Relaxed structures from a DFT study of these cases:
- the reaction Al* + PEt3(g) → Al(PEt3)* at a top Al atom (originally bonded to 3 F and 3 O) on fluorinated α-Al2O3(0001), with 10.2 F per nm²
- the reaction Al(PEt3)* + 3 F* → Al vacancy + AlF3(PEt3)(g) at a top Al atom (originally bonded to 3 F and 3 O) on fluorinated α-Al2O3(0001), with 10.2 F per nm²
- the reaction Al* + 3 F* → Al vacancy + AlF3(g) at a top Al atom (originally bonded to 3 F and 3 O) on fluorinated α-Al2O3(0001), with 10.2 F per nm²
- the reaction Al* + 3 F* + PEt3(g) → Al vacancy + AlF3(PEt3)(g) at a top Al atom (originally bonded to 3 F and 3 O) on fluorinated α-Al2O3(0001), with 10.2 F per nm²
- a top Al atom (originally bonded to 3 F and 3 O) carrying 1 PEt3 on fluorinated α-Al2O3(0001), with 10.2 F per nm²

They can include metastable forms and reference structures, such as a clean host or a free molecule. Learned potentials proposed many of the starting structures, and made any amorphous part.

A slab (Al56C6F28H15O70P), relaxed in r2SCAN+rVV10 with the first 42 atoms held:
176
Lattice="12.5758 0 0 -6.2879 10.891 0 0 0 30" pbc="T T F"
F 8.126 1.446 6.001
F 3.639 3.002 6.001
F -0.848 4.56 6
F 7.23 6.113 6.001
F 2.74 7.672 6
F -1.755 9.225 6
F 6.331 10.783 6
Al 0.031 0.167 7.603
Al 8.114 1.724 7.604
Al 3.624 3.28 7.603
Al -0.867 4.836 7.604
Al 7.217 6.391 7.604
Al 2.726 7.947 7.604
Al -1.766 9.503 7.603
F 8.436 0.029 8.319
F 3.944 1.584 8.319
F -0.547 3.14 8.318
F 7.538 4.697 8.318
F 3.046 6.253 8.318
F -1.445 7.808 8.318
F 6.639 9.364 8.318
O 11.106 0.622 8.385
O 1.325 1.072 8.357
O 6.614 2.178 8.385
O 9.409 2.628 8.357
O 2.123 3.734 8.385
O 4.918 4.184 8.357
O -2.368 5.29 8.385
O 0.427 5.74 8.357
O 5.716 6.846 8.385
O -4.065 7.295 8.357
O 1.225 8.402 8.385
O 4.02 8.852 8.357
O -3.267 9.957 8.384
O -0.472 10.407 8.357
Al 5.508 1.033 9.221
Al 1.017 2.589 9.221
Al 9.102 4.145 9.221
Al 4.61 5.701 9.221
Al 0.118 7.257 9.221
Al -4.372 8.813 9.221
Al 3.712 10.369 9.221
Al 2.665 0.472 9.542
Al 10.744 2.024 9.544
Al 6.254 3.579 9.546
Al 1.766 5.137 9.538
Al -2.728 6.693 9.541
Al 5.358 8.25 9.539
Al 0.867 9.808 9.541
O 4.289 0.11 10.469
O 6.814 0.525 10.492
O 9.608 0.9 10.474
O -0.201 1.664 10.469
O 2.322 2.083 10.489
O 5.12 2.455 10.472
O 7.88 3.22 10.474
O 10.405 3.634 10.486
O 0.629 4.011 10.464
O 3.389 4.781 10.462
O 5.917 5.197 10.484
O 8.71 5.566 10.469
O -1.102 6.332 10.463
O 1.423 6.748 10.485
O 4.221 7.126 10.464
O 6.985 7.891 10.468
O -3.069 8.307 10.486
O -0.27 8.679 10.463
O 2.494 9.447 10.467
O 5.018 9.862 10.488
O -4.76 10.236 10.467
Al 0.018 0.01 11.292
Al 8.093 1.565 11.315
Al 3.61 3.127 11.305
Al -0.885 4.673 11.282
Al 7.2 6.232 11.293
Al 2.709 7.79 11.288
Al -1.778 9.348 11.29
Al 5.375 1.032 11.838
Al 0.894 2.583 11.819
Al 8.951 4.136 11.828
Al 4.48 5.7 11.812
Al -0.013 7.254 11.813
Al -4.499 8.812 11.816
Al 3.576 10.368 11.82
O 11.154 0.513 12.629
O 6.664 2.061 12.648
O -0.624 3.248 12.644
O 2.173 3.621 12.634
O 4.69 4.063 12.632
O -2.328 5.177 12.624
O 0.201 5.596 12.638
O 2.972 6.365 12.646
O 5.762 6.745 12.625
O 8.288 7.15 12.646
O -1.533 7.915 12.631
O 1.282 8.292 12.613
O 3.802 8.711 12.649
O 6.567 9.478 12.649
O -3.219 9.853 12.633
O 8.355 0.135 12.669
O 1.11 0.931 12.662
O 3.864 1.7 12.652
O 9.181 2.484 12.66
O 7.444 4.797 12.671
O -0.693 10.26 12.651
Al 2.76 0.579 13.602
Al 10.806 2.125 13.562
Al 6.279 3.662 13.636
Al 1.833 5.233 13.562
Al -2.658 6.791 13.563
Al 5.43 8.355 13.564
Al 0.932 9.891 13.582
Al 12.47 0.01 13.882
Al 7.926 1.549 13.928
Al 3.509 3.114 13.909
Al -1.011 4.677 13.869
Al 7.068 6.229 13.878
Al 2.578 7.778 13.876
Al -1.916 9.337 13.878
F 5.058 2.708 14.745
O 10.474 3.53 14.726
O 1.472 6.638 14.716
O -3.016 8.189 14.728
F -0.315 8.723 14.714
O 5.075 9.757 14.73
O 6.867 0.377 14.786
F 9.528 1.009 14.822
O -0.432 1.518 14.762
O 2.371 1.983 14.757
O 7.675 3.08 14.796
F 0.549 4.134 14.787
O 3.152 4.641 14.759
O 5.964 5.124 14.757
F 8.636 5.685 14.813
O -1.327 6.183 14.751
F 4.139 7.243 14.819
O 6.765 7.749 14.754
O 2.281 9.282 14.765
F -4.841 10.346 14.827
O -2.211 10.844 14.779
Al 0.852 2.453 15.478
Al 8.981 4.003 15.484
Al 4.44 5.558 15.486
Al -0.026 7.077 15.512
Al -4.514 8.649 15.497
Al 3.569 10.207 15.489
Al 5.444 0.354 15.857
F -0.777 9.889 16.85
H 6.036 3.887 17.015
F 0.79 2.771 17.084
F 9.031 4.262 17.103
F 4.403 5.749 17.115
F 0.022 7.134 17.141
F -4.55 8.872 17.118
F 3.572 10.452 17.108
H 2.694 0.42 17.229
H 3.208 2.859 17.596
P 5.328 1.752 17.821
H 7.324 2.995 17.767
C 6.282 3.293 17.895
H 1.374 10.758 18.128
C 2.744 0.833 18.238
C 3.599 2.097 18.275
H 1.728 1.06 18.555
H 3.136 0.048 18.883
C 7.455 0.404 19.053
H 8.079 1.299 19.079
H 6.789 4.97 19.126
C 5.971 0.724 19.186
C 6.118 4.112 19.17
H -0.899 10.693 19.181
H 3.605 2.542 19.274
H 5.103 4.491 19.274
H 1.484 10.65 19.873
H 5.753 1.256 20.117
H 6.377 3.533 20.057

A slab (Al56C6F28H15O70P), relaxed in r2SCAN+rVV10 with the first 42 atoms held:
176
Lattice="12.5758 0 0 -6.2879 10.891 0 0 0 30" pbc="T T F"
F 8.126 1.446 6.001
F 3.639 3.002 6.001
F -0.848 4.56 6
F 7.23 6.113 6.001
F 2.74 7.672 6
F -1.755 9.225 6
F 6.331 10.783 6
Al 0.031 0.167 7.603
Al 8.114 1.724 7.604
Al 3.624 3.28 7.603
Al -0.867 4.836 7.604
Al 7.217 6.391 7.604
Al 2.726 7.947 7.604
Al -1.766 9.503 7.603
F 8.436 0.029 8.319
F 3.944 1.584 8.319
F -0.547 3.14 8.318
F 7.538 4.697 8.318
F 3.046 6.253 8.318
F -1.445 7.808 8.318
F 6.639 9.364 8.318
O 11.106 0.622 8.385
O 1.325 1.072 8.357
O 6.614 2.178 8.385
O 9.409 2.628 8.357
O 2.123 3.734 8.385
O 4.918 4.184 8.357
O -2.368 5.29 8.385
O 0.427 5.74 8.357
O 5.716 6.846 8.385
O -4.065 7.295 8.357
O 1.225 8.402 8.385
O 4.02 8.852 8.357
O -3.267 9.957 8.384
O -0.472 10.407 8.357
Al 5.508 1.033 9.221
Al 1.017 2.589 9.221
Al 9.102 4.145 9.221
Al 4.61 5.701 9.221
Al 0.118 7.257 9.221
Al -4.372 8.813 9.221
Al 3.712 10.369 9.221
Al 2.664 0.472 9.543
Al 10.745 2.024 9.545
Al 6.254 3.58 9.546
Al 1.765 5.136 9.541
Al -2.729 6.692 9.542
Al 5.359 8.251 9.54
Al 0.867 9.808 9.54
O 4.289 0.11 10.466
O 6.814 0.525 10.49
O 9.608 0.901 10.473
O -0.201 1.665 10.471
O 2.322 2.084 10.492
O 5.12 2.456 10.47
O 7.881 3.221 10.473
O 10.405 3.633 10.487
O 0.629 4.01 10.469
O 3.388 4.78 10.463
O 5.917 5.196 10.484
O 8.71 5.565 10.471
O -1.101 6.329 10.466
O 1.423 6.748 10.484
O 4.222 7.126 10.463
O 6.984 7.891 10.468
O -3.069 8.305 10.484
O -0.27 8.677 10.46
O 2.493 9.449 10.462
O 5.019 9.864 10.487
O -4.761 10.236 10.467
Al 0.018 0.012 11.294
Al 8.093 1.567 11.312
Al 3.613 3.126 11.306
Al -0.886 4.671 11.29
Al 7.199 6.231 11.295
Al 2.71 7.793 11.283
Al -1.779 9.346 11.282
Al 5.378 1.031 11.835
Al 0.895 2.584 11.825
Al 8.951 4.136 11.829
Al 4.481 5.701 11.811
Al -0.013 7.249 11.813
Al -4.503 8.81 11.816
Al 3.577 10.372 11.818
O 11.154 0.517 12.634
O 3.869 1.697 12.65
O 6.666 2.064 12.638
O 2.174 3.622 12.646
O 4.69 4.065 12.634
O -2.325 5.171 12.628
O 0.205 5.592 12.647
O 2.97 6.365 12.64
O 5.764 6.745 12.624
O 8.288 7.149 12.645
O -1.535 7.907 12.627
O 1.279 8.292 12.607
O 3.799 8.717 12.639
O -3.22 9.849 12.628
O -0.695 10.257 12.644
O 8.355 0.138 12.662
O 1.11 0.931 12.663
O 9.183 2.486 12.663
O -0.623 3.246 12.658
O 7.444 4.798 12.672
O 6.564 9.479 12.651
Al 2.765 0.575 13.597
Al 10.804 2.124 13.577
Al 6.279 3.662 13.638
Al 1.841 5.236 13.566
Al -2.658 6.782 13.564
Al 5.422 8.356 13.569
Al 0.931 9.895 13.573
Al 12.468 0.013 13.886
Al 7.928 1.553 13.918
Al 3.519 3.118 13.915
Al -1.01 4.67 13.883
Al 7.07 6.232 13.881
Al 2.575 7.785 13.865
Al -1.917 9.322 13.865
F 5.067 2.701 14.738
O 10.463 3.531 14.744
O 1.479 6.641 14.719
O -3.016 8.181 14.725
F -0.317 8.717 14.705
O 5.069 9.763 14.735
O 6.865 0.386 14.77
F 9.529 1.011 14.817
O -0.424 1.522 14.774
O 2.389 1.976 14.751
O 7.667 3.076 14.792
F 0.547 4.122 14.827
O 3.166 4.649 14.774
O 5.969 5.126 14.765
F 8.639 5.684 14.808
O -1.322 6.182 14.752
F 4.153 7.265 14.758
O 6.768 7.753 14.757
O 2.276 9.285 14.756
F -4.84 10.35 14.819
O -2.215 10.816 14.779
Al 0.878 2.435 15.492
Al 8.961 4 15.497
Al 4.451 5.593 15.484
Al -0.022 7.079 15.51
Al -4.51 8.658 15.49
Al 3.559 10.205 15.494
Al 5.444 0.338 15.834
F -0.635 9.895 16.844
F 0.943 2.649 17.118
F 8.925 4.274 17.113
F 4.399 6.043 17.061
F -0.006 7.122 17.141
F -4.515 8.935 17.105
F 3.519 10.468 17.11
H 3.794 3.526 17.34
H 5.55 3.764 17.314
H 2.74 0.631 17.606
H 7.914 1.359 17.595
P 4.947 1.524 17.833
C 4.724 3.326 17.883
C 3.39 0.789 18.471
H 7.58 2.818 18.535
C 7.612 1.729 18.578
H -2.198 9.627 18.661
H 6.34 0.032 19.033
C 6.281 1.121 19.006
H 2.899 1.553 19.08
H 4.451 4.989 19.212
C -2.722 10.379 19.249
H 8.402 1.443 19.273
C 4.664 3.925 19.285
H -3.704 9.979 19.499
H 5.616 3.805 19.804
H 3.883 3.462 19.89
H 5.982 1.465 20
H -2.172 10.542 20.176

A slab (Al56C6F28H15O70P), relaxed in r2SCAN+rVV10 with the first 42 atoms held:
176
Lattice="12.5758 0 0 -6.2879 10.891 0 0 0 30" pbc="T T F"
F 8.126 1.446 6.001
F 3.639 3.002 6.001
F -0.848 4.56 6
F 7.23 6.113 6.001
F 2.74 7.672 6
F -1.755 9.225 6
F 6.331 10.783 6
Al 0.031 0.167 7.603
Al 8.114 1.724 7.604
Al 3.624 3.28 7.603
Al -0.867 4.836 7.604
Al 7.217 6.391 7.604
Al 2.726 7.947 7.604
Al -1.766 9.503 7.603
F 8.436 0.029 8.319
F 3.944 1.584 8.319
F -0.547 3.14 8.318
F 7.538 4.697 8.318
F 3.046 6.253 8.318
F -1.445 7.808 8.318
F 6.639 9.364 8.318
O 11.106 0.622 8.385
O 1.325 1.072 8.357
O 6.614 2.178 8.385
O 9.409 2.628 8.357
O 2.123 3.734 8.385
O 4.918 4.184 8.357
O -2.368 5.29 8.385
O 0.427 5.74 8.357
O 5.716 6.846 8.385
O -4.065 7.295 8.357
O 1.225 8.402 8.385
O 4.02 8.852 8.357
O -3.267 9.957 8.384
O -0.472 10.407 8.357
Al 5.508 1.033 9.221
Al 1.017 2.589 9.221
Al 9.102 4.145 9.221
Al 4.61 5.701 9.221
Al 0.118 7.257 9.221
Al -4.372 8.813 9.221
Al 3.712 10.369 9.221
Al 2.664 0.472 9.543
Al 10.745 2.025 9.545
Al 6.254 3.58 9.546
Al 1.765 5.136 9.541
Al -2.729 6.691 9.543
Al 5.36 8.251 9.54
Al 0.866 9.808 9.54
O 4.289 0.11 10.466
O 6.814 0.524 10.489
O 9.608 0.901 10.473
O -0.201 1.666 10.472
O 2.322 2.085 10.491
O 5.119 2.456 10.468
O 7.881 3.222 10.472
O 10.406 3.634 10.489
O 0.628 4.011 10.47
O 3.388 4.78 10.462
O 5.917 5.197 10.484
O 8.711 5.565 10.472
O -1.101 6.328 10.467
O 1.423 6.748 10.484
O 4.223 7.126 10.463
O 6.985 7.89 10.469
O -3.069 8.305 10.485
O -0.27 8.677 10.461
O 2.493 9.449 10.462
O 5.019 9.864 10.487
O -4.761 10.236 10.467
Al 0.018 0.011 11.294
Al 8.092 1.567 11.31
Al 3.612 3.127 11.303
Al -0.886 4.671 11.293
Al 7.199 6.23 11.298
Al 2.71 7.794 11.282
Al -1.779 9.346 11.284
Al 5.376 1.031 11.833
Al 0.894 2.584 11.825
Al 8.952 4.136 11.831
Al 4.482 5.702 11.81
Al -0.013 7.249 11.813
Al -4.502 8.809 11.817
Al 3.577 10.372 11.818
O 11.154 0.517 12.633
O 3.867 1.699 12.647
O 6.664 2.063 12.634
O 2.173 3.625 12.644
O 4.69 4.066 12.632
O -2.325 5.171 12.633
O 0.204 5.592 12.65
O 2.97 6.367 12.637
O 5.767 6.744 12.626
O -1.534 7.908 12.628
O 1.279 8.293 12.608
O 3.8 8.718 12.638
O -3.22 9.849 12.628
O -0.695 10.258 12.645
O 8.353 0.136 12.662
O 1.11 0.931 12.663
O 9.182 2.485 12.661
O -0.624 3.246 12.661
O 7.446 4.798 12.674
O 8.291 7.147 12.651
O 6.565 9.478 12.651
Al 2.764 0.577 13.595
Al 10.801 2.124 13.578
Al 6.278 3.662 13.635
Al 1.842 5.239 13.562
Al -2.654 6.784 13.566
Al 5.424 8.354 13.57
Al 0.929 9.895 13.576
Al 12.469 0.012 13.885
Al 7.925 1.55 13.914
Al 3.518 3.12 13.908
Al -1.012 4.668 13.888
Al 7.073 6.23 13.886
Al 2.576 7.787 13.864
Al -1.917 9.325 13.868
O 2.388 1.98 14.748
F 5.065 2.699 14.732
O 10.459 3.531 14.748
O 1.481 6.642 14.717
O -3.014 8.182 14.727
F -0.316 8.717 14.706
O 5.071 9.762 14.734
O 6.862 0.387 14.772
F 9.529 1.012 14.813
O -0.426 1.52 14.774
O 7.66 3.071 14.783
F 0.543 4.118 14.838
O 3.167 4.653 14.768
O 5.967 5.124 14.764
F 8.636 5.673 14.833
O -1.321 6.182 14.757
F 4.155 7.267 14.752
O 6.771 7.753 14.76
O 2.277 9.287 14.758
F -4.84 10.351 14.819
O -2.216 10.822 14.776
Al 0.877 2.429 15.492
Al 8.952 3.981 15.506
Al 4.452 5.596 15.481
Al -0.018 7.08 15.511
Al -4.507 8.66 15.495
Al 3.562 10.208 15.491
Al 5.438 0.352 15.834
F -0.653 9.902 16.834
H 3.609 3.345 16.967
F 0.96 2.616 17.123
F 8.881 4.153 17.136
F 4.412 6.071 17.053
F 0.02 7.116 17.142
F -4.495 8.937 17.11
F 3.536 10.477 17.107
H 5.211 3.887 17.497
P 4.931 1.575 17.827
C 4.338 3.29 17.78
H 7.629 0.023 18.177
H 2.667 0.959 18.168
H -2.578 10.438 18.176
C 3.601 0.556 18.574
H 7.018 2.41 18.589
H 3.483 4.885 18.927
C 6.363 1.614 18.961
C 7.131 0.303 19.103
C 3.709 3.829 19.061
H 2.777 3.309 19.282
H 0.194 10.366 19.383
H 7.9 0.416 19.868
H 5.981 1.95 19.93
H 4.379 3.735 19.916
C 3.558 0.512 20.1
H -3.58 10.794 20.412
H 4.458 0.053 20.51
H 3.444 1.499 20.546

A slab (Al56C6F28H15O70P), relaxed in r2SCAN+rVV10 with the first 42 atoms held:
176
Lattice="12.5758 0 0 -6.2879 10.891 0 0 0 30" pbc="T T F"
F 8.126 1.446 6.001
F 3.639 3.002 6.001
F -0.848 4.56 6
F 7.23 6.113 6.001
F 2.74 7.672 6
F -1.755 9.225 6
F 6.331 10.783 6
Al 0.031 0.167 7.603
Al 8.114 1.724 7.604
Al 3.624 3.28 7.603
Al -0.867 4.836 7.604
Al 7.217 6.391 7.604
Al 2.726 7.947 7.604
Al -1.766 9.503 7.603
F 8.436 0.029 8.319
F 3.944 1.584 8.319
F -0.547 3.14 8.318
F 7.538 4.697 8.318
F 3.046 6.253 8.318
F -1.445 7.808 8.318
F 6.639 9.364 8.318
O 11.106 0.622 8.385
O 1.325 1.072 8.357
O 6.614 2.178 8.385
O 9.409 2.628 8.357
O 2.123 3.734 8.385
O 4.918 4.184 8.357
O -2.368 5.29 8.385
O 0.427 5.74 8.357
O 5.716 6.846 8.385
O -4.065 7.295 8.357
O 1.225 8.402 8.385
O 4.02 8.852 8.357
O -3.267 9.957 8.384
O -0.472 10.407 8.357
Al 5.508 1.033 9.221
Al 1.017 2.589 9.221
Al 9.102 4.145 9.221
Al 4.61 5.701 9.221
Al 0.118 7.257 9.221
Al -4.372 8.813 9.221
Al 3.712 10.369 9.221
Al 2.665 0.472 9.542
Al 10.744 2.024 9.545
Al 6.254 3.579 9.547
Al 1.765 5.137 9.54
Al -2.729 6.692 9.542
Al 5.359 8.251 9.539
Al 0.866 9.808 9.541
O 4.289 0.11 10.467
O 6.814 0.525 10.492
O 9.607 0.901 10.475
O -0.201 1.665 10.471
O 2.322 2.084 10.49
O 5.12 2.455 10.47
O 7.88 3.22 10.475
O 10.405 3.633 10.488
O 0.628 4.011 10.467
O 3.389 4.78 10.463
O 5.917 5.196 10.485
O 8.71 5.565 10.472
O -1.102 6.33 10.466
O 1.423 6.749 10.485
O 4.222 7.126 10.463
O 6.985 7.889 10.468
O -3.069 8.305 10.486
O -0.271 8.678 10.462
O 2.492 9.449 10.464
O 5.019 9.863 10.486
O -4.761 10.236 10.466
Al 0.018 0.01 11.292
Al 8.092 1.566 11.315
Al 3.611 3.126 11.305
Al -0.886 4.672 11.289
Al 7.199 6.23 11.296
Al 2.711 7.793 11.284
Al -1.779 9.347 11.286
Al 5.377 1.032 11.835
Al 0.894 2.584 11.822
Al 8.951 4.135 11.831
Al 4.481 5.7 11.811
Al -0.013 7.252 11.813
Al -4.501 8.808 11.815
Al 3.574 10.372 11.82
O 11.154 0.516 12.632
O 3.866 1.7 12.647
O 6.664 2.063 12.643
O 2.173 3.622 12.639
O 4.69 4.064 12.636
O -2.326 5.173 12.63
O 0.203 5.594 12.645
O 2.969 6.366 12.64
O 5.765 6.742 12.624
O 8.29 7.147 12.649
O -1.533 7.911 12.631
O 1.278 8.295 12.612
O 3.798 8.716 12.639
O 6.566 9.477 12.648
O -3.221 9.849 12.627
O -0.695 10.259 12.648
O 8.353 0.137 12.669
O 1.11 0.93 12.661
O 9.182 2.484 12.665
O -0.623 3.247 12.654
O 7.444 4.796 12.677
Al 2.76 0.578 13.591
Al 10.807 2.124 13.571
Al 6.277 3.661 13.641
Al 1.838 5.235 13.562
Al -2.655 6.786 13.564
Al 5.425 8.353 13.563
Al 0.927 9.896 13.584
Al 12.47 0.011 13.882
Al 7.927 1.551 13.924
Al 3.514 3.115 13.91
Al -1.01 4.671 13.881
Al 7.07 6.226 13.885
Al 2.574 7.787 13.867
Al -1.917 9.331 13.871
O 2.38 1.978 14.748
F 5.061 2.697 14.746
O 10.467 3.529 14.738
O 1.478 6.641 14.716
O -3.014 8.185 14.726
F -0.317 8.726 14.715
O 5.075 9.758 14.724
O 6.857 0.389 14.78
F 9.525 1.006 14.83
O -0.426 1.519 14.769
O 7.667 3.077 14.793
F 0.545 4.123 14.82
O 3.159 4.644 14.762
O 5.96 5.126 14.768
F 8.635 5.676 14.828
O -1.322 6.183 14.754
F 4.153 7.266 14.759
O 6.768 7.749 14.756
O 2.279 9.288 14.763
F -4.843 10.346 14.824
O -2.221 10.834 14.768
Al 0.87 2.437 15.491
Al 8.969 3.988 15.5
Al 4.435 5.591 15.473
Al -0.021 7.08 15.51
Al -4.512 8.652 15.489
Al 3.573 10.201 15.492
Al 5.422 0.385 15.831
F -0.737 9.927 16.844
F 0.906 2.665 17.115
F 8.965 4.195 17.127
F 4.294 5.999 17.055
F 0.007 7.15 17.14
F -4.519 8.902 17.109
F 3.611 10.422 17.114
H 2.847 0.288 17.361
H 6.492 3.991 17.373
H 3.951 3.66 17.578
H 7.66 0.273 17.676
P 4.876 1.471 17.892
H 7.842 1.946 18.231
C 3.244 0.704 18.29
C 4.667 3.235 18.287
C 5.972 4.018 18.332
C 7.552 0.939 18.531
H 2.578 1.526 18.566
H 5.773 5.058 18.576
H -2.408 9.665 19.05
C 6.129 0.864 19.079
H 6.654 3.616 19.08
H 8.268 0.596 19.279
H 4.164 3.261 19.26
H -0.41 10.717 19.294
C -3.026 10.508 19.357
H -4.04 10.135 19.497
H 6.017 1.437 20.005
H -2.662 10.885 20.314

A slab (Al56C6F28H15O70P), relaxed in r2SCAN+rVV10 with the first 42 atoms held:
176
Lattice="12.5758 0 0 -6.2879 10.891 0 0 0 30" pbc="T T F"
F 8.126 1.446 6.001
F 3.639 3.002 6.001
F -0.848 4.56 6
F 7.23 6.113 6.001
F 2.74 7.672 6
F -1.755 9.225 6
F 6.331 10.783 6
Al 0.031 0.167 7.603
Al 8.114 1.724 7.604
Al 3.624 3.28 7.603
Al -0.867 4.836 7.604
Al 7.217 6.391 7.604
Al 2.726 7.947 7.604
Al -1.766 9.503 7.603
F 8.436 0.029 8.319
F 3.944 1.584 8.319
F -0.547 3.14 8.318
F 7.538 4.697 8.318
F 3.046 6.253 8.318
F -1.445 7.808 8.318
F 6.639 9.364 8.318
O 11.106 0.622 8.385
O 1.325 1.072 8.357
O 6.614 2.178 8.385
O 9.409 2.628 8.357
O 2.123 3.734 8.385
O 4.918 4.184 8.357
O -2.368 5.29 8.385
O 0.427 5.74 8.357
O 5.716 6.846 8.385
O -4.065 7.295 8.357
O 1.225 8.402 8.385
O 4.02 8.852 8.357
O -3.267 9.957 8.384
O -0.472 10.407 8.357
Al 5.508 1.033 9.221
Al 1.017 2.589 9.221
Al 9.102 4.145 9.221
Al 4.61 5.701 9.221
Al 0.118 7.257 9.221
Al -4.372 8.813 9.221
Al 3.712 10.369 9.221
Al 2.672 0.477 9.54
Al 10.75 2.033 9.536
Al 6.248 3.583 9.545
Al -2.726 6.693 9.537
Al 5.358 8.246 9.538
Al 0.869 9.806 9.539
Al 1.764 5.133 9.553
O 4.302 0.103 10.471
O 6.817 0.517 10.488
O 9.616 0.904 10.47
O -0.204 1.671 10.467
O 2.324 2.082 10.491
O 5.123 2.451 10.475
O 7.876 3.23 10.451
O 10.414 3.644 10.484
O 0.622 4.01 10.487
O 3.382 4.779 10.468
O 5.912 5.198 10.472
O 8.714 5.573 10.47
O -1.106 6.338 10.468
O 1.421 6.754 10.491
O 4.22 7.125 10.467
O 6.987 7.893 10.457
O -3.061 8.305 10.48
O -0.263 8.684 10.477
O 2.498 9.44 10.468
O 5.019 9.864 10.486
O -4.749 10.241 10.465
Al 0.031 0.016 11.275
Al 8.083 1.578 11.282
Al 3.608 3.123 11.33
Al -0.894 4.691 11.315
Al 7.183 6.231 11.296
Al 2.715 7.775 11.301
Al -1.778 9.342 11.284
Al 5.386 1.041 11.846
Al 0.895 2.606 11.841
Al 8.938 4.186 11.81
Al 4.465 5.688 11.828
Al -0.002 7.242 11.822
Al -4.486 8.796 11.806
Al 3.594 10.354 11.793
O 8.391 0.143 12.638
O 11.195 0.508 12.618
O 6.696 2.038 12.647
O 9.172 2.536 12.589
O 4.693 4.053 12.623
O 7.427 4.805 12.636
O 0.2 5.599 12.636
O 5.767 6.739 12.613
O 8.305 7.154 12.624
O 1.287 8.3 12.641
O 6.579 9.472 12.616
O -3.184 9.841 12.607
O 1.082 0.957 12.66
O 3.869 1.666 12.652
O -0.638 3.211 12.704
O 2.186 3.599 12.663
O -2.305 5.137 12.666
O 2.959 6.36 12.67
O -1.506 7.907 12.66
O 3.805 8.71 12.651
O -0.667 10.276 12.707
Al 10.71 2.092 13.413
Al 2.708 0.538 13.529
Al 5.457 8.325 13.545
Al 0.977 9.9 13.526
Al 6.272 3.661 13.641
Al -2.669 6.77 13.607
Al 1.807 5.197 13.653
Al 8.053 1.618 13.895
Al -0.963 4.653 13.944
Al 7.103 6.227 13.883
Al 2.612 7.781 13.901
Al -1.871 9.308 13.871
Al 6.222 10.848 13.872
Al 3.524 3.095 13.955
F 7.02 0.396 14.708
O 9.679 1.148 14.706
F 5.09 2.73 14.721
O 7.673 3.113 14.746
F 8.7 5.683 14.675
O 6.797 7.766 14.721
O -2.999 8.224 14.731
O 5.09 9.715 14.693
F -2.232 10.791 14.717
O 2.493 1.906 14.784
F 0.576 4.279 14.753
O 3.184 4.643 14.783
O 5.99 5.141 14.752
O -1.319 6.194 14.781
O 1.491 6.693 14.759
F 4.159 7.241 14.828
F -0.326 8.828 14.847
O 2.303 9.331 14.791
O -4.81 10.481 14.845
O 10.514 3.498 14.921
O -0.361 1.408 15.075
Al 3.613 10.359 15.3
Al 4.481 5.539 15.511
Al -0.025 7.113 15.493
Al -4.524 8.758 15.451
Al 8.836 3.973 15.707
Al 1.304 1.168 15.766
Al 10.808 2.007 16.13
F 10.41 0.231 16.82
F 9.272 2.585 16.846
H 1.52 3.517 16.823
F 8.453 4.965 16.981
F 4.386 5.765 17.137
F -0.035 7.25 17.135
F -4.528 8.882 17.094
F 1.346 1.049 17.405
H 0.875 4.946 17.563
H -1.654 5.234 17.632
C 1.078 3.886 17.749
P -0.59 3.131 18.013
C -1.603 4.572 18.502
H 2.994 4.254 18.631
H 9.952 4.23 18.671
C 2.073 3.732 18.895
H 2.308 2.684 19.074
H 0.018 1.165 19.225
H 10.032 1.211 19.199
C -0.552 2.054 19.492
H -0.089 5.778 19.503
C -1.071 5.349 19.702
H 1.697 4.169 19.82
H -1.747 6.176 19.917
C 10.624 1.689 19.98
H 0.008 2.574 20.273
H 10.073 2.564 20.328
H -1.007 4.726 20.596
H 10.698 0.989 20.813
